copper gallium iodide (CuGaI₄) (I-4, No. 82), temperature: 300, bands: hse06, carriers: holes, doping: 19 | phonons at Γ and the response to a field (r²SCAN+rVV10) | static permittivity, as AMSET was given it 6.2 | polar phonon's effective energy 17 meV
lithium cobalt aluminum oxide (LiCo₂AlO₄) (Cmmm, No. 65), element: Li | harmonic phonons (r²SCAN+U, with PBEsol+U's Born charges) | lowest optical phonon at Γ (negative if imaginary) by r2SCAN+U 155 cm⁻¹ | highest phonon at Γ without the LO shift by r2SCAN+U 617 cm⁻¹ | lowest phonon among the waves that double the cell (negative if imaginary) by r2SCAN+U 100 cm⁻¹ | most imaginary phonon (negative, or 0 if there is none) by r2SCAN+U 0 cm⁻¹ | top of the phonon spectrum by r2SCAN+U 687 cm⁻¹ | mean phonon frequency by r2SCAN+U 363 cm⁻¹